Simulation summary

* cassiterite (O2Sn), Fe dopant on a Sn site (Fe_Sn), charge 0, spin 2, about D2h symmetry, nucleus: Sn with 6 O at 2.05 to 2.11 Å, 3.16 Å from the atom with the most spin, mean of 2 alike: PBEsol on HSE06 geometries (remark: the isotropic part lacks core polarization) isotropic ¹¹⁹Sn hyperfine coupling constant A_iso -58.7 MHz, axial component b of the tin-119 hyperfine tensor (A∥ = A_iso + 2b) -3.10 MHz